DFT results

- FeVSi in No. 62: r2SCAN plasma energy ħω_p 1.71 eV, root-mean-square Fermi velocity 1.64 ×10⁵ m/s, ρ_0 × λ 29.9 ×10⁻¹⁶ Ω m², minimum plasma frequency 1.61 eV, largest intraband plasma frequency 1.87 eV, ρ_0λ along the best axis 25.2 ×10⁻¹⁶ Ω m²
- RuIrGa2 in P4/mmm: r2SCAN ρλ figure of merit along the worst transport axis 11.1 ×10⁻¹⁶ Ω m²
- Cu4PdHf in No. 216: r2SCAN computed energy band gap 0.00 eV
- Tl2Mg6Ba in No. 123: r2SCAN average interband ε₂ between 800 and 2500 nm 41